First-principles data

crystal & system & functional & remark & energy relative to the perovskite phase [meV per formula unit] \\
\hline
RbNbO$_{3}$ in its ilmenite form & at zero stress & r²SCAN+rVV10 & not checked against measurements; the perovskite cell is probably only metastable; the ilmenite-type cell's phonons weren't tested & 16.1 \\